Computed values

formula	case	method	remark	E_B(Rh 3d5/2) (E_F = 0, calibrated to one experimental line) [eV]	Rh 3d5/2 binding energy shift relative to the substrate peak [eV]	initial-state Rh 3d5/2 chemical shift referenced to the substrate signal [eV]	Rh 3d5/2 XPS shift due to final-state effects, measured from the substrate's own peak [eV]
bare Rh(111)	surface Rh atom (bonded to 2 H and 9 Rh; 0.1 Å above the adsorbate-free surface's top heavy atom; one of 2 alike) beside reacted Si2H6 (split into H2Si2 (on Rh) and 4 × H (on Rh)), coverage 1.01 per nm²	r2SCAN ΔSCF on r2SCAN+rVV10 geometries	its lab check passed, but had no case like this; other products may be lower	306.84	-0.38	-0.44	0.06